[HSE06] SrCa2Al, (110) film, about 8 Å thick (on the ordered crystal's own axes): vacuum work function = 2.93 eV
[PET-OMat-S (machine-learned potential)] tetragonal ordered GaP₀.₂Sb₀.₈ in No. 82, Ga-site Ge (GeGa) (next to 4 Sb), 1/20 substitution: substitution energy E_sub = 0.68 eV
[r2SCAN] tetragonal Ba₂CaRuO₆ in No. 87, neutral antisite Ca on the Ba sublattice (CaBa), relative to the pure elements, supercell of 30 atoms (remark: not the ground state; doubtful: it includes the strain energy of another functional's geometry): E_form = 0.69 eV
[BLYP] rhombohedral MgNi₂Cu₃(0001) slab in No. 166, 18.8 Å thick layer: vacuum work function = 3.79 eV
[rVV10] SbSeCl in C2/m: hole effective mass mh* harmonically averaged over directions = 0.554 m_e
[PBEsol] monoclinic ordered Cd₀.₄Zn₀.₆Se₀.₄Te₀.₆(010) slab in No. 8, 4.3 Å thick layer: theoretical bandgap energy = 2.15 eV
[HSE06+D3(BJ)] orpiment (As2S3) in P21/c, Br substituting for S (site 1 of 3), 1 in 24: theoretical widest DOS gap near the Fermi level EF = 1.706 eV, theoretical highest occupied to lowest unoccupied eigenvalue gap = 0.000 eV [observed: undoped As2S3 (monoclinic, P21/c): band gap 2.5 eV]
[HISS] NaBi3O4Br2 in Amm2, (110) surface, 5.9 Å film: ionization potential = 5.89 eV
[r2SCAN] trigonal Ca₃STe₂(112̄0) slab in No. 164, 8.6 Å thick layer: ionization potential = 4.66 eV
[r2SCAN+SOC] tetragonal Ca₃Pd₂ in No. 127, neutral vacancy on the Pd sublattice (VPd), 30 atoms per supercell: D(E) averaged from about 0.4 eV below to about 0.4 eV above EF = 0.461 states/eV per atom
[HSE06] alpha-lead dioxide: theoretical widest DOS gap near the Fermi level EF = 0.224 eV, theoretical highest occupied to lowest unoccupied eigenvalue gap = 0.224 eV [observed: PbO2 (β, P42/mnm): optical gap 1.7 eV]
[BEEF-vdW] tetragonal Ir₈Pd(001) slab in No. 139, 7.7 Å thick layer: D(E) averaged from about 0.2 eV below to about 0.2 eV above EF = 1.409 states/eV per atom
[PBEsol] monoclinic BaSr₄Ca₈(010) slab in No. 12, 8.5 Å thick layer: D(E) averaged from about 0.2 eV below to about 0.2 eV above EF = 1.232 states/eV per atom
[PBEsol] orthorhombic ordered PbS₀.₆Se₀.₂Te₀.₂(100) slab in No. 44, 8.5 Å thick layer: surface energy σ = 0.31 J m-2
[PBEsol] cubic ScHfPtPd in No. 216, neutral vacancy on the Pt sublattice (VPt), relative to the pure elements, supercell of 32 atoms: E_form = 3.12 eV
[r2SCAN] hafnium lead carbide MAX phase, C-site Si (SiC), 1/8 substitution: D(E) averaged from about 0.4 eV below to about 0.4 eV above EF = 0.377 states/eV per atom
[r2SCAN+D3(BJ)] CdCN2 in I-42d, (110) surface, 6.9 Å film: ionization potential = 6.18 eV
[r2SCAN+SOC] Pb5Se4Te in I4/mmm (remark: doubtful: it includes the strain energy of another functional's geometry): formation energy from the elements = -0.52 eV/atom
[LDA] tetragonal InGa₅Sb₆ in No. 115, Ga-site Cd (CdGa) (site 3 of 3), 1/10 substitution (remark: doubtful: it includes the strain energy of another functional's geometry): substitution energy E_sub = 0.67 eV
[PBEsol] orthorhombic Sr₃Cu₂O₅(010) slab in No. 71, 5.9 Å thick layer: conduction band minimum below the vacuum level = 3.28 eV
[r2SCAN] tin diselenide, Se-site Bi (BiSe) in a sheet, 1/24 substitution: a-axis length = 3.843 Å, out-of-plane distance between the outermost atoms = 3.575 Å, average distance from the dopant site to its 3 nearest neighbors = 2.984 Å, ΔA_atom/A_atom = 0.377 %
[r2SCAN] hexagonal RhCo₃(0001) slab in No. 194, 4.1 Å thick layer: D(E) averaged from about 0.2 eV below to about 0.2 eV above EF = 0.703 states/eV per atom, maximum site-projected spin moment = 2.088 μB
[DSH] rhombohedral SrPdBi₂O₆ in No. 146, Bi-site Si (SiBi) (site 2 of 2), 1/8 substitution: theoretical widest DOS gap near the Fermi level EF = 1.138 eV, theoretical highest occupied to lowest unoccupied eigenvalue gap = 0.565 eV, net spin magnetization integrated over the cell = 1 μB, maximum site-projected spin moment = 0.308 μB
[r2SCAN] orthorhombic La₂Rh₃Co₂B₄ in No. 69, neutral vacancy on the La sublattice (VLa), 33 atoms per supercell: D(E) averaged from about 0.4 eV below to about 0.4 eV above EF = 0.288 states/eV per atom